Task: estimate the LDA on PBEsol geometries result for Zr randomly substituted for Si in zirconium silicide (Zr₂Si) in I4/mcm, no. 140 (6.2 per 100 lattice sites, or 19% of the Si sites).
Answer: g(EF), electronic density of states per atom at the Fermi level 0.70 states/(eV atom)